Simulation summary

- Cd5S6Zn in P3m1, Se on the S site (site 3 of 6), 1 in 18: r2SCAN meta-GGA a-axis lattice constant 4.104 angstrom, unit-cell edge length c 20.23 angstrom, mean distance between the dopant and its 4 nearest neighbours 2.571 angstrom, per-atom volume change ΔV/V0 0.749 %